{"formula": "sphalerite (zinc monosulfide)", "case": "copper-on-zinc substitution, net spin 1 μB at charge 0 and 0 μB at charge -1", "xc": "HSE06", "remark": "from an extrapolated curve; such barriers missed their lab check, and real ones can be far lower", "Eb,p (classical, CC diagram, q = -1 before capture) [eV]": 0.70}